CCl3F3Pb [C2/m, monoclinic] / r2SCAN+D3(BJ) / heat of formation: -1.20 eV per atom
VPt3 [Pmmn, orthorhombic] / MEAM (force field) / bulk elastic modulus: 281 GPa
delafossite CuGaO2 [R-3m, rhombohedral], +3.38% shear strain between [1-100] and [0001] / SOGGA11 / electron effective mass m*: 0.51 m₀
Ta2Nb3Ag [Cmmm, orthorhombic] / HSE06 / heat of formation: 0.17 eV per atom